Computed values

| compound | space group | functional | result |
|---|---|---|---|
| BaY₂Te₄ | #62 | r²SCAN+rVV10 | crystallographic density Dx 5.52 g cm⁻³; decomposition energy ΔEd (compound minus competing phases) -42 meV/atom; cohesive energy Ec 4.82 eV per atom |
| Mg₅Ta₃N₈ | #166 | GGA-PBEsol | ΔHf -1.20 eV per atom |
| Ag₂HgGeTe₃S | #1 | HSE06 with spin-orbit coupling | minimum direct gap minus fundamental gap from HSE06 with spin-orbit coupling 0.00 eV; Eg(HSE06) − Eg(HSE06+SOC) 0.16 eV |
| Sr₂InRuO₆ | #12 | r²SCAN | net magnetization 0.00 Bohr magnetons per atom |